Simulation summary

crystal & symmetry & system & theory & remark & result & experiment \\
\hline
rhombohedral barium titanium oxide & - & - & DFT (LDA) & - & relative permittivity ε$_{r}$ (electronic contribution, averaged over directions) 5.583; mean long-wavelength refractive index 2.363; birefringence Δn (n$_{e}$ − n$_{o}$) -0.145 & BaTiO3 (P4mm): electronic permittivity 5.4, size of the birefringence 0.064 (single crystal, at 600 nm); BaTiO3 (phase not stated): refractive index 2.42 (at 632.8 nm, above the Curie temperature) \\
potassium lithium tantalum oxide (KLiTa$_{2}$O$_{6}$) & R3, rhombohedral & (0001)-plane biaxial strain: +1.5%, cell clamped out of plane & DFT-PBEsol & - & relative permittivity ε$_{r}$ (electronic contribution, averaged over directions) 5.003; mean long-wavelength refractive index 2.237; birefringence Δn (n$_{e}$ − n$_{o}$) -0.064 & - \\
ordered Sc$_{0.5}$In$_{0.5}$N & P4/nmm, tetragonal & - & DFT-PBE & doubtful & relative permittivity ε$_{r}$ (electronic contribution, averaged over directions) 9.919; mean long-wavelength refractive index 3.150 & - \\
Al$_{3}$BP$_{4}$ & P-43m, cubic & - & PBE+D3(BJ) & - & relative permittivity ε$_{r}$ (electronic contribution, averaged over directions) 9.280 & - \\
wurtzite cadmium(II) sulfide & - & - & DFT-PBE & doubtful & relative permittivity ε$_{r}$ (electronic contribution, averaged over directions) 6.169; mean long-wavelength refractive index 2.484 & electronic permittivity 5.3 (hexagonal, 298 K), refractive index 2.5 (greenockite) \\
LiAgF2 & I-42d & - & DFT-r2SCAN & - & relative permittivity ε$_{r}$ (electronic contribution, averaged over directions) 2.587; mean long-wavelength refractive index 1.608 & - \\
zinc blende scandium monophosphide & - & - & DFT-PBEsol & - & relative permittivity ε$_{r}$ (electronic contribution, averaged over directions) 8.450; mean long-wavelength refractive index 2.907; birefringence Δn (n$_{e}$ − n$_{o}$) 0.000 & - \\
CdPb$_{2}$SeTe$_{2}$ & P3m1, trigonal & - & DFT-PBEsol & - & relative permittivity ε$_{r}$ (electronic contribution, averaged over directions) 9.240; mean long-wavelength refractive index 3.040 & - \\
sodium tantalum selenide (NaTaSe$_{3}$) & R3c, rhombohedral & - & DFT-PBEsol & doubtful & relative permittivity ε$_{r}$ (electronic contribution, averaged over directions) 20.82; mean long-wavelength refractive index 4.563 & - \\
Al$_{4}$PAs$_{2}$Sb & Pmm2, orthorhombic & under biaxial strain of +2% in the (001) plane & DFT-PBEsol & doubtful & relative permittivity ε$_{r}$ (electronic contribution, averaged over directions) 10.28; mean long-wavelength refractive index 3.207 & - \\
GeSiO4 & Cmmm & +1.5% uniaxial strain along [100] & DFT-PBEsol & - & relative permittivity ε$_{r}$ (electronic contribution, averaged over directions) 4.029 & - \\
spinel trizirconium tetranitride & - & - & DFT-r2SCAN & doubtful & relative permittivity ε$_{r}$ (electronic contribution, averaged over directions) 8.943; mean long-wavelength refractive index 2.990 & Zr3N4 (phase not stated): refractive index 3.2 \\